r²SCAN predicts that Ni diffusion along the Σ5 (310)[001] symmetric tilt grain boundary in fcc Cu (remark: this method missed its lab check) has a sum of migration energy along [001] and any defect formation energy of 0.77 eV, a sum of migration energy along [1-30] and any defect formation energy of 1.17 eV, a minimum activation energy over directions, referenced to bulk diffusion of -1.51 eV and a Q_gb − Q_v + E_seg (minimum over directions, E_seg < 0 for segregation) of -1.51 eV.